Calculated properties

I$_3$LiY (P2$_1$/m, monoclinic)
functional: r²SCAN+rVV10
formation energy from the elements: -1.39 eV/atom

C$_6$H$_6$O$_7$ (P2$_1$2$_1$2$_1$, orthorhombic)
functional: r²SCAN+rVV10
formation energy from the elements: -0.79 eV/atom

CaGeIrSi$_2$ (I4mm, tetragonal)
functional: r²SCAN
formation energy from the elements: -0.63 eV/atom

CuO$_8$RbS$_2$ (P$\bar{1}$, triclinic)
functional: r²SCAN
formation energy from the elements: -1.41 eV/atom

PRbSe$_6$ (Pca2$_1$, orthorhombic)
functional: r²SCAN+rVV10
formation energy from the elements: -0.42 eV/atom

KLiNpBr6 (P-31c)
functional: r²SCAN+rVV10
formation energy from the elements: -1.75 eV/atom

CeBiBr6 (C2/m)
functional: r²SCAN+rVV10
formation energy from the elements: -1.43 eV/atom

CaFeO$_4$Sr (I4mm, tetragonal)
functional: r²SCAN+U
formation energy from the elements: -2.51 eV/atom